First-principles data

Task: estimate the r2SCAN+rVV10 result for (Al, Ta) co-doped monoclinic HfO₂ (P21/c) with 3.12% Al and 3.12% Ta on the cation sites (σ = 0, single SQS configuration, Hf₃₀AlTaO₆₄) (remark: not checked against measurements).
Answer: total energy relative to the ferroelectric orthorhombic phase (Pca21) -47.7 meV per formula unit

Q: What does PBEsol ΔSCF on r2SCAN+rVV10 geometries give for an I atom (in HfI3; bonded to Hf, and to Ir of the surface; one of 3 alike) of reacted HfI4 (split into HfI3 (on Ir) and I (on Ir)) on bare Ir(111) surface (adsorbed at an areal density of 0.98/nm²) (remark: its lab check passed, but had no case like this; other products may be lower)?
A: The I 3d5/2 core-level binding energy relative to EF (calibrated against one experimental peak) is 619.45 eV.

Task: estimate the r2SCAN+rVV10 result for ZrO₂:Sb (Pca2₁, 12.5% cation-site substitution, 3.12% of O sites vacant for charge balance) (stress-free, one Zr₂₈Sb₄O₆₂ SQS, monodomain, 1 = long axis, 3 = polarization direction with fluorite as the nonpolar reference) (remark: not checked against measurements).
Answer: C44 75 GPa, C55 48 GPa and C66 93 GPa

Q: What does DFT (PBEsol) give for platinum (Pt) (space group Fm3̄m) (under (111)[1̄1̄2] shear, all other stress components relaxed) (remark: sensitive to the electronic smearing; past the first instability in r2SCAN)?
A: The true stress in shear at 21% strain is 5.96 GPa.

Q: What does r2SCAN+rVV10 give for lone tungsten adatom on suspended monolayer graphene with a subnanometre pore of one missing C6 ring, its 6 rim atoms replaced by nitrogen (adatom at its binding site) (remark: the spin state depends on the k-mesh)?
A: The Hirshfeld magnetic moment of W is 3.34 Bohr magnetons and the total spin moment M_tot is 2.2 Bohr magnetons.

Task: estimate the HSE06 ΔSCF on r2SCAN geometries result for the metal atom (of those within 4 Å) whose 1s level changes most at an O vacancy (charge +2) in indium gallium oxide (amorphous, 1 In per 5 Ga) (remark: not checked against measurements; a learned potential made the glass; without the cell's charged background, about 0.2 eV higher per unit of positive charge; some sites include a lasting rearrangement of the glass).
Answer: Ga 2p BE shift vs. the defect-free film's Ga mean (average of 6 Ga sites) 0.62 eV, lowest Ga 2p binding energy shift among 6 Ga sites with respect to the Ga average in the defect-free film 0.08 eV and highest Ga 2p core-level shift among 6 Ga sites, relative to the mean Ga 2p binding energy of the defect-free film 0.92 eV

Q: What does rev-vdW-DF2//r2SCAN+rVV10 give for the etch step (*Si)GeHF2 → *SiH + GeF2(g) (GeF2 leaving) on Si(111), with one H on each top Si atom (1.15 nm² cell) (remark: not checked against measurements)?
A: The E_rxn to the adsorbed product state is 0.16 eV.

Task: estimate the rev-vdW-DF2 result for Al(N(CH₃)₂)2F* dissociation to Al(N(CH₃)₂)F* + N(CH₃)₂* on the Al/Rh termination of RhAl(110) (remark: this method missed its lab check).
Answer: reaction barrier measured from the adsorbed reactant 0.70 eV and TS energy vs. gas-phase reactant -2.04 eV

Q: What does r2SCAN-D4//PBE0-D3(BJ) give for the gas-phase reaction InH3 → InH + H2 (remark: not checked against measurements)?
A: The ΔH^‡(298 K), single step is 202.6 kJ mol⁻¹.

Task: estimate the DD-PBE0 on r2SCAN geometries result for an extra Sr atom in amorphous Al2O3 (mean over cells' lowest sites) (remark: not checked against measurements; a learned potential made the glass; charge or spin leaves the guest in some cells; a charge between them is left out, as it didn't stay on the guest).
Answer: (+2/0) thermodynamic transition level above the valence band edge 5.80 eV

Q: What does RPBE on r2SCAN geometries give for W on Al's site in CuAl2 (space group I4/mcm) (rich limits set by the pure elements or spontaneous vacancies, ignoring other compounds) (remark: not checked against measurements)?
A: The E_sol(W), Cu-rich, μ_W = E_bulk(W) is 1.15 eV and the E_sol(W), Al-rich, μ_W = E_bulk(W) is 1.37 eV.

Q: What does ωB97X-D3(BJ) give for gaseous GaMe2Ph (name: dimethyl(phenyl)gallium)?
A: The ZPE is 4.429 eV.